Simulation summary

DFT (PBEsol) run on InGaAlSb3 (P3m1), Si substituting for Al, 1 in 4 (remark: doubtful) finished: net spin moment of the cell = 0.320 μB, largest spin moment on one atom = 0.035 μB
DFT (r2SCAN) run on C (R-3m), neutral C vacancy (site 2 of 2), 36-atom cell (remark: doubtful) finished: net spin moment of the cell = 2 μB
DFT (r2SCAN) run on MoSe2 (P63/mmc), Bi substituting for Mo, under -3% of biaxial strain in the (0001) plane, 1 in 8 (remark: doubtful: the moment doesn't fit the electron count, so bands are partly filled on this k-mesh) finished: net spin moment of the cell = 0.623 μB, largest spin moment on one atom = 0.057 μB
DFT (PBEsol) run on ilmenite-type GeMnO3 (R-3), neutral point defect Va_Ge, 40-atom cell finished: net spin moment of the cell = 2 μB, largest spin moment on one atom = 4.375 μB
PBE0 run on monoclinic BiSb3Se3Te3 (Cm), neutral point defect Sb_Se (next to 3 Bi and 3 Sb), 30-atom cell (remark: doubtful) finished: net spin moment of the cell = 0.000 μB, largest spin moment on one atom = 0.000 μB
DFT (PBEsol) run on GaSe, Br substituting for Se in a sheet, 1 in 18 (remark: doubtful) finished: net spin moment of the cell = 0.000 μB, largest spin moment on one atom = 0.000 μB
DFT (PBEsol) run on monoclinic Al3InO8Zn2 (Cm), neutral point defect Va_Al (site 2 of 3), 28-atom cell finished: net spin moment of the cell = 2.998 μB, largest spin moment on one atom = 0.380 μB
mBJ run on orthorhombic HfMg4O8Ti (P2221), neutral point defect Va_Mg (site 2 of 3), 28-atom cell finished: net spin moment of the cell = 2 μB, largest spin moment on one atom = 0.759 μB
PBEsol+D3(BJ) run on monoclinic GeMg2N4Si (Pc), neutral point defect Va_N (site 4 of 4), 32-atom cell finished: net spin moment of the cell = 0.999 μB, largest spin moment on one atom = 0.135 μB
DFT (LDA) run on rhombohedral GaMgO4Sc (R3m), point defect Pb_Ga, 1 in 4 (remark: doubtful) finished: net spin moment of the cell = 0.116 μB, largest spin moment on one atom = 0.026 μB
vdW-DF-cx run on CdZn6O7 (C2/m), neutral Zn vacancy (site 2 of 3), 42-atom cell (remark: doubtful: the moment doesn't fit the electron count, so bands are partly filled on this k-mesh) finished: net spin moment of the cell = 1.752 μB, largest spin moment on one atom = 0.120 μB
DFT (LDA) run on cubic N2NiO6 (Pa-3), point defect Si_N, 1 in 8 finished: net spin moment of the cell = 7 μB, largest spin moment on one atom = 1.523 μB
DFT (r2SCAN) run on monoclinic Ge5N8Si (Pm), neutral point defect Va_Ge (site 4 of 5), 28-atom cell finished: net spin moment of the cell = 4 μB, largest spin moment on one atom = 0.665 μB
DFT (PBE) run on Ba2SnTiO6 (Fm-3m), Ta substituting for Sn, 1 in 4 (remark: doubtful) finished: net spin moment of the cell = 0.185 μB, largest spin moment on one atom = 0.043 μB
r2SCAN+D3(BJ) run on monoclinic Mg2SeTe4Zn3 (Cm), neutral point defect Va_Mg (next to 4 Te), 30-atom cell (remark: doubtful: the moment doesn't fit the electron count, so bands are partly filled on this k-mesh) finished: net spin moment of the cell = 1.548 μB, largest spin moment on one atom = 0.238 μB
DFT (PBE) run on Bi3SbTe6, neutral point defect Bi_Te (site 2 of 6) in a sheet, 20-atom cell (remark: doubtful: the moment doesn't fit the electron count, so bands are partly filled on this k-mesh) finished: net spin moment of the cell = 0.546 μB, largest spin moment on one atom = 0.066 μB
vdW-DF-cx run on B1 CsF, neutral point defect F_i, 32-atom cell finished: net spin moment of the cell = 0.997 μB, largest spin moment on one atom = 0.256 μB
DFT (PBE) run on wurtzite GaN (P63mc), point defect Cd_Ga, 1 in 18 (remark: doubtful: the moment doesn't fit the electron count, so bands are partly filled on this k-mesh) finished: net spin moment of the cell = 0.687 μB, largest spin moment on one atom = 0.088 μB
DFT (PBEsol) run on monoclinic LuNbO4 (P2/c), neutral point defect Va_Lu, 24-atom cell finished: net spin moment of the cell = 2.996 μB, largest spin moment on one atom = 0.464 μB
vdW-DF2 run on monoclinic LaO9Y5 (Cm), point defect Sr_Y (site 3 of 5), 20% Sr (remark: doubtful: a missing or small moment may come from starting with too little spin, or none) finished: net spin moment of the cell = 0.000 μB, largest spin moment on one atom = 0.000 μB
WC run on tetragonal GeO8Zr3 (I-42m), point defect Lu_Zr (4-fold site), 1 in 6 finished: net spin moment of the cell = 0.985 μB, largest spin moment on one atom = 0.102 μB
DFT (PBE) run on Mg3Cd5Se2Te6 (Cm), As substituting for Te (site 6 of 6), 1 in 18 (remark: doubtful) finished: net spin moment of the cell = 0.248 μB, largest spin moment on one atom = 0.075 μB
vdW-DF-cx run on phenacite-type Ge3N4, neutral point defect Va_Ge, 28-atom cell finished: net spin moment of the cell = 4 μB, largest spin moment on one atom = 0.722 μB
DFT (PBE) run on monoclinic O2Zr, point defect Cl_O (4-fold site), 1 in 16 finished: net spin moment of the cell = 1 μB, largest spin moment on one atom = 0.221 μB
DFT (r2SCAN) run on trigonal Al5GaP6 (P3m1), neutral point defect Va_Al (site 3 of 5), 36-atom cell (remark: doubtful) finished: net spin moment of the cell = 2.972 μB
r2SCAN+rVV10 run on orthorhombic MoS8W3 (Pmm2), point defect Br_S (site 2 of 4), 1 in 16 (remark: doubtful) finished: net spin moment of the cell = 0.308 μB, largest spin moment on one atom = 0.067 μB
PBE+D3 run on trigonal Al2InP3 (P3m1), neutral point defect Al_P (next to 1 Al and 3 In), 24-atom cell (remark: doubtful) finished: net spin moment of the cell = 0.004 μB
DFT (r2SCAN) run on orthorhombic FeO4Sb (Cmmm), neutral point defect Va_Sb, 24-atom cell finished: net spin moment of the cell = 1 μB, largest spin moment on one atom = 3.124 μB
DFT (PBEsol) run on InGaAs2 (P3m1), neutral As interstitial, 36-atom cell (remark: doubtful) finished: net spin moment of the cell = 0.250 μB, largest spin moment on one atom = 0.030 μB
rev-vdW-DF2 run on trigonal PtSe8Sn3 (P-3m1), neutral point defect Pt_Sn (site 2 of 2), 36-atom cell (remark: doubtful) finished: net spin moment of the cell = 0.249 μB, largest spin moment on one atom = 0.020 μB
vdW-DF-C09 run on matlockite-type ClFSr, point defect O_F, 25% O finished: net spin moment of the cell = 1 μB, largest spin moment on one atom = 0.750 μB
DFT (r2SCAN) run on cubic Ba2MnO6Ti (Fm-3m), point defect Pb_Ba, 1 in 8 (remark: not the ground state) finished: net spin moment of the cell = 12 μB, largest spin moment on one atom = 2.727 μB